Calculated properties

| Compound | Symmetry | Case | Theory | Remark | Result | experiment |
|---|---|---|---|---|---|---|
| tetragonal Bi2 Pd1 | I4/mmm | (001) plane strained biaxially by +2.4% | PBEsol | - | computed band gap 0.00 eV | unstrained Bi2 Pd1 (β, I4/mmm): band gap = 0 eV (a metal, no gap) |
| perovskite BaSnO3 | - | starting from the R3m structure | PBEsol | - | energy relative to the Pm-3m structure -0.01 meV/atom | - |
| monoclinic Cu1 In2 Sn2 | C2/c | uniaxial [010] strain of -3% | MACE-MPA-0 (machine-learned potential) | - | energy relative to the unstrained cell 2.646 meV/atom; uniaxial stress, positive in tension -1.182 GPa | - |
| monoclinic Pt1 S2 Se2 Zr1 | P2/m | - | PBE+D3(BJ) | - | volume 21.3 Å³/atom | - |
| hexagonal Ga2 La1 | P6/mmm | lattice fixed to that of LaCu2 | PBE | - | mean distance to the nearest neighbour 2.720 Å; mean distance from the Ga site to its 3 nearest neighbours 2.503 Å | - |
| monoclinic ordered Ta1.5Nb0.5TiC3 | Pm | (001) plane strained biaxially by +1.5% | PBE | - | longest distance from Nb to its first shell of neighbours 2.289 Å; strain normal to the (001) plane -0.910 % | - |
| HfMoWTiO8 | Pmmm | +1% biaxial strain in the (100) plane | PET-OMat-S (machine-learned potential) | doubtful: it relaxed to a cell whose proportions differ from the given one's by over 8% | energy relative to the unstrained cell 2.124 meV/atom; mean in-plane stress, positive in tension 2.808 GPa | - |
| K2ZrWO6 | P4/mmm | at 9 GPa | PBEsol | - | volume 12.6 Å³/atom | - |
| tetragonal Bi2 O6 Ru1 Ti1 | P4/mmm | - | PBE | - | density of states within about 0.2 eV of the Fermi level 0.464 states/eV per atom; spin polarisation near the Fermi level -11.55 %; largest spin moment on one atom 0.249 μB | - |
| Ge4SSeTe2 | C2/m | - | PET-OMat-S (machine-learned potential) | - | shear modulus (Hill average) 28.62 GPa; Young's modulus (Hill average) 72.19 GPa | - |
| tetragonal Cr1 Li1 O4 Sb1 | P4_322 | - | PBE+U | - | volume 11.8 Å³/atom | - |
| monoclinic Ge3 O8 Ti1 | C2/m | - | PBEsol | - | computed smallest direct gap 1.903 eV | - |
| rhombohedral Co3 Rh1 | R-3m | - | PW91 | - | density of states within about 0.2 eV of the Fermi level 1.245 states/eV per atom; mean Fermi velocity 2.925 10⁵ m/s; spin polarisation near the Fermi level -50.96 %; largest spin moment on one atom 1.824 μB | - |
| Ba4PbSn5O15 | P4/mmm | -1% biaxial strain in the (001) plane | PET-OMAD-S (machine-learned potential) | - | volume 13.8 Å³/atom | - |
| wurtzite AlN | P63mc | +2.4% uniaxial strain along [11-20], other dimensions held | PBEsol | - | lowest optical phonon at the zone centre (negative if imaginary) 235.8 cm⁻¹; mean electronic relative permittivity 4.614 | unstrained AlN (P63mc): electronic permittivity = 4.6 |
| rhombohedral Ba2 La1 O6 Ta1 | R-3 | (0001) plane strained biaxially by +4.5% | PBE | - | volume 17.4 Å³/atom | - |